SiI$_4$* → SiI$_3$* + I* on Co/Si-terminated CoSi$_2$(110) by optB88-vdW//rev-vdW-DF2 (remark: not checked against measurements) -> reaction energy (each species adsorbed separately) -1.40 eV
cobalt incorporated on ruthenium sites at the Σ9 symmetric tilt GB (plane (221), rotation axis [1$\bar{1}$0]) in CsCl-type RuAl, areal solute density 3.75 atoms/nm² by PBEsol + Landauer transport (remark: the same calculation in r2SCAN missed its lab check on pure metals' clean boundaries; the functionals differ widely on the added resistance; what a magnetic solute adds depends strongly on the functional; the functionals differ on the solute's moment; may not be converged) -> specific resistance added to the clean boundary's 0.147 fΩ m², specific resistance 0.966 fΩ m², mean electron reflection probability 57.1 %, Landauer conductance per area 0.5912 ×10¹⁵ S/m²
pristine (100) facet of VN, recoil ejection of V from the surface, PKA: V with 5 V–N bonds to the surface, depth from topmost atom: 0.33 Å, E$_{PKA}$ = 8.125 eV, direction: outward normal, cell: 0.67 nm², temperature: 0 K, one trajectory by r2SCAN molecular dynamics -> kinetic energy of the V along the normal (at 9.58 fs) 7.35 eV, kinetic energy of the V along the normal (at 20.09 fs) 6.38 eV, kinetic energy of the V along the normal (at 29.65 fs) 4.98 eV, kinetic energy of the V along the normal (at 43.39 fs) 3.00 eV, kinetic energy of the V along the normal (at 60.09 fs) 1.74 eV, kinetic energy of the V along the normal (at 82.55 fs) 1.09 eV
gas-phase dissociative ionization e⁻ + Hf(OMe)4(py) → Hf(OMe)3(py) + OCH3⁺ (rearranged) + 2 e⁻, py: pyridine by r2SCAN-D4//ωB97X-D3(BJ) (remark: not checked against measurements) -> thermochemical threshold energy at 0 K 11.47 eV
cubic magnesium oxide in Fm$\bar{3}$m, No. 225, pair made of magnesium-site boron and magnesium-site titanium, minimum-energy configuration at every charge state by DD-r2SCAN (remark: not checked against measurements) -> lowest principal value of the elastic dipole (positive if it expands the crystal) (charge +3, Fermi level at the valence band top) 3.2 eV, middle principal value of the elastic dipole (positive if it expands the crystal) (charge +3, Fermi level at the valence band top) 5.7 eV, highest principal value of the elastic dipole (positive if it expands the crystal) (charge +3, Fermi level at the valence band top) 11.8 eV
2H-aluminum nitride, aluminum-site platinum, charge -2, spin 1/2, about C1 symmetry, nucleus: Al with 4 N at 1.80 to 1.91 Å, 3.0 Å from the atom with the most spin by r2SCAN on HSE06 geometries -> quadrupole coupling eQVzz/h of ²⁷Al -6.61 MHz, net spin on the atom (in its Voronoi cell) 0.011 electrons
Ti substituting for Mo at the coincidence interface of tetragonal MoSi2(110) with Ti-terminated TiN(111), 0.71 nm² of interface per solute atom, surface cell ratio 4:9, relative rotation 0.1°, residual TiN strain 0.9% / 0.6% by RPBE (remark: the same calculation in r2SCAN missed its lab check; an idealized interface, with no sites tried inside the TiN; the conductor would break within itself first) -> Rice-Wang change in the work of separation per solute atom (negative if embrittling) (solute on the MoSi2 fracture surface) -0.64 eV
hydroxylated wurtzite ZnO(0001), with 5.6 bridging OH per nm², reaction O-H* + SnCl4 → O-SnCl3* + HCl (first ligand exchange), 1.08 nm² cell by transition-state theory on rev-vdW-DF2//r2SCAN+rVV10 (remark: r2SCAN+rVV10 missed its lab check on barriers; other bonds change too; the polar slab has an unscreened field; the products lie above the transition state) -> log10 of the rate constant of crossing the barrier in s⁻¹ (from an intermediate, 100 °C) -3.7, log10 of the rate constant of crossing the barrier in s⁻¹ (from an intermediate, 200 °C) 0.0, log10 of the rate constant of crossing the barrier in s⁻¹ (from an intermediate, 300 °C) 2.4, log10 of the rate constant of crossing the barrier in s⁻¹ (from an intermediate, 400 °C) 4.0
reaction MoCp2Cl2* → MoCpCl2* + (Cp)* on Mo(110) precovered with 9.1 NH per nm², slab cell with a surface area of 1.75 nm² by harmonic transition-state theory on optB88-vdW//rev-vdW-DF2 (remark: the same calculation in rev-vdW-DF2 missed its lab check on clean surfaces' barriers; the layer has a lower arrangement that the search missed; the layer rearranges into a higher form than its reference, and a lower one may exist; any barrier to entering the layer is left out; only an estimate, as no saddle converged; may be too fast, as any rise to the separated fragments isn't counted) -> log10 of the reaction probability per collision from the gas (300 °C, if the layer doesn't block it) 0.0
amorphous InGaZnO$_4$ with 6.9 OH groups/nm², C atom (in C4H11O3Si; bonded to 2 H, O and C; one of 2 alike) of the adsorbed product of the step O-Si(OEt)3* + H2O → O-Si(OH)(OEt)2* + EtOH (earlier: Si(OEt)4 binds at O-H and loses OEt as EtOH), adsorbed at a surface density of 0.86 × 10¹⁴ per cm² by PBEsol ΔSCF on r2SCAN+rVV10 geometries (remark: its lab check passed, but had no case like this; one small patch, and a learned potential made the glass; the surface is metastable, as it has a lower form; the product may have lower forms) -> core-level C 1s binding energy (from the vacuum level of the adsorbate-free surface, calibrated to one measured line) 290.82 eV
Co_2/β-Si$_3$N$_4$(10$\bar{1}$0), NH$_2$ density 4.5 nm⁻², NH density 4.5 nm⁻², without surface reaction by rev-vdW-DF2 (remark: the same calculation in r2SCAN+rVV10 missed its lab check; may include a change of the surface itself; an atom lies within the surface) -> energy of the heaped or upright form less the flat-lying form -0.30 eV
bare Ru(0001) surface, band of the Mo-Cl stretch of Cl bonded to Mo and Ru (one mode per cell) at the reacting site before the step MoCl3* → MoCl2* + Cl* (earlier: MoCl5 dissociates at its bond to Cl, then the fragment gives Cl to the face), 1.0 nm² per periodic cell by r2SCAN+rVV10 (remark: other bonds also changed, which the equation doesn't show) -> mean length of the stretching bonds 2.348 Å, Cartesian force constant between the bond's two atoms (along the bond) 8.3 eV/Å²
gaseous Nb(NtBu)(OH)2, name: (tert-butylimido)dihydroxoniobium by binary-encounter-Bethe (BEB) theory on G0W0 levels//ωB97X-D3(BJ) (remark: not checked against measurements) -> total electron-impact ionization cross section at 50 eV 22.2 Å², total electron-impact ionization cross section at 70 eV 23.6 Å², total electron-impact ionization cross section at 100 eV 23.1 Å², total electron-impact ionization cross section at 200 eV 18.6 Å², total electron-impact ionization cross section at 500 eV 11.0 Å², total electron-impact ionization cross section at 1000 eV 6.70 Å²
cubic OsAl in Pm$\bar{3}$m, No. 221, vacancy-mediated migration of zinc, occupying the Al lattice site, associated with a missing Al atom by r²SCAN (remark: not checked against measurements; in the lowest pair an atom of Os has filled the Al vacancy and left its own site empty) -> solute-vacancy binding energy (positive if they attract) 0.27 eV
bulk ZnCl$_2$ crystal in Pna21, etch reaction ZnCl2(s) + Htfac(g) → ZnCl(tfac)(g) + HCl(g) (tfac = trifluoroacetylacetonate) by HSE06-D3(BJ)//r2SCAN+rVV10 (remark: only r2SCAN+rVV10 has a lab check's verdict) -> overall reaction energy per atom removed 1.80 eV
reaction Sc(MeCp)2* + H* → Sc(MeCp)* + MeCpH* on Sc/Si-terminated ScSi(010) (axes c < a < b), MeCpH: 1-methylcyclopentadiene by harmonic transition-state theory on rev-vdW-DF2 (remark: this method missed its lab check on barriers; the saddle is only one stage's, and another may be higher; DFT didn't follow the whole path) -> log10 of the forward rate constant in s⁻¹ (200 °C, per site at unit coverages) -10.9, log10 of the forward rate constant in s⁻¹ (300 °C, per site at unit coverages) -6.6, log10 of the forward rate constant in s⁻¹ (400 °C, per site at unit coverages) -3.6, log10 of the backward rate constant in s⁻¹ (300 °C, per site at unit coverages) 10.3